Computed values

When Ta3AsP2 (P-6m2) is calculated with GGA-PBEsol, the elastic stiffness coefficient c33 is 423.8 GPa, the elastic stiffness coefficient c44 is 208.1 GPa, the isotropically averaged Drude plasma energy is 2.051 eV, the unscreened plasma energy in the basal plane is 1.904 eV, the ħω_p,c is 2.317 eV and the direction-averaged ρλ is 53.09 10⁻¹⁶ Ω m².
When Ta3Ir4Cu (Pmmm) is calculated with HISS, the frequency of the lowest Γ-point optical mode (negative values denote imaginary frequencies) is 75.70 cm^-1.
When LaPd2In (R-3m) is calculated with MS2, the DOS within ~0.2 eV of EF is 0.534 states/eV per atom and the mean Fermi velocity ⟨vF⟩ is 5.603 10⁵ m/s.
We ran r²SCAN on Al4TiSnO10 (Amm2) (remark: without LO-TO splitting) and found that its maximum zone-center phonon frequency (no LO-TO splitting) is 884 cm^-1.
When In3Se2S2 (C2/m) is calculated with LDA, the DOS within ~0.4 eV of EF is 0.201 states/eV per atom.
We ran r²SCAN+SOC on TiMoGe4 (C2/m) and found that its DOS within ~0.2 eV of EF is 0.335 states/eV per atom.
We ran r²SCAN on Rb2HOBr (P21/m) (+1% uniaxial strain along [001], other dimensions held) and found that its computed VBM–CBM gap is 4.02 eV.
We ran GGA-PBEsol on LuScAu2O6 (P2/m) (+1.5% biaxial strain in the (100) plane) and found that its average volume per atom is 13.6 Å3/atom.
We ran LDA on TlAlPAs (R3m) (remark: doubtful: the gap is so narrow that the bands may be inverted) and found that its harmonic mean of the directional hole effective masses is 0.061 m0.
We ran HISS on ZnHg4SSeTe3 (Cm) and found that its computed VBM–CBM gap is 0.31 eV.
When Zr2GeSnO8 (I-4) is calculated with GGA-PBEsol (remark: doubtful), the harmonic mean of the directional hole effective masses is 2.965 m0.
When SrPt2Au3 (P6/mmm) is calculated with r²SCAN, the a-axis lattice constant is 5.602 Å, the lattice parameter c is 4.469 Å, the calculated density is 14.61 g/cm3 and the ⟨dNN⟩ is 2.838 Å.